First-principles data

1. SrIn3 intermetallic (P6_3/mmc): r²SCAN density of states at the Fermi energy 0.57 per eV per atom
2. Ag6ZnAl (P-6m2): r²SCAN density of states at the Fermi energy 0.29 per eV per atom
3. Gd3Mg3AuTl2 intermetallic (P-62m): r²SCAN density of states at the Fermi energy 0.42 per eV per atom
4. La3Ga (Pm-3m): r²SCAN density of states at the Fermi energy 1.44 per eV per atom
5. PbPt2O4 (P-1): r²SCAN density of states at the Fermi energy 0.35 per eV per atom
6. Heusler Ni2LiGe (Fm-3m): r²SCAN density of states at the Fermi energy 0.59 per eV per atom
7. V12Ge3As (Pmmm): r²SCAN density of states at the Fermi energy 1.30 per eV per atom
8. La2MgPd4Ga3 intermetallic (P-4m2): r²SCAN density of states at the Fermi energy 0.63 per eV per atom
9. vanadium chromium platinum nitride V2CrPtN (P4/mmm): r²SCAN density of states at the Fermi energy 0.69 per eV per atom
10. SnBa2SbSe5 (Cmc2_1): r2SCAN+rVV10 density of states at the Fermi energy 0.17 per eV per atom
11. neptunium technetium iridium phosphide Np2TcIr3P4 (P-4m2): r²SCAN density of states at the Fermi energy 0.35 per eV per atom
12. Ir3Zn5 intermetallic (Cmmm): r²SCAN density of states at the Fermi energy 0.35 per eV per atom
13. Cu8Au2Ga intermetallic (P-1): r²SCAN density of states at the Fermi energy 0.29 per eV per atom
14. Ag2Pd14Te9 (I4/m): r²SCAN density of states at the Fermi energy 0.37 per eV per atom
15. CePdGa5 intermetallic (P4/mmm): r²SCAN density of states at the Fermi energy 0.52 per eV per atom
16. RbK2SnSb3 (Cm): r2SCAN+rVV10 density of states at the Fermi energy 0.015 per eV per atom
17. NH4AgBr3 (P-4m2): r²SCAN density of states at the Fermi energy 0.15 per eV per atom
18. La3Pd7Si4 (C2/m): r²SCAN density of states at the Fermi energy 0.44 per eV per atom
19. 1T'-TaTe2 (C2/m): r2SCAN+rVV10 density of states at the Fermi energy 0.34 per eV per atom
20. AlHf4GeN2 (P-6m2): r²SCAN density of states at the Fermi energy 0.33 per eV per atom
21. lanthanum tin sulfide LaSnS3 (Pnma): r²SCAN density of states at the Fermi energy 0.30 per eV per atom
22. potassium protactinium plutonium telluride K3Pa3PuTe8 (R-3m): r2SCAN+rVV10 density of states at the Fermi energy 0.62 per eV per atom
23. Cr4TiTe8 (P-3m1): r2SCAN+rVV10 density of states at the Fermi energy 0.21 per eV per atom
24. ordered Hf0.5Ti0.5Fe (P4/mmm): r²SCAN density of states at the Fermi energy 0.17 per eV per atom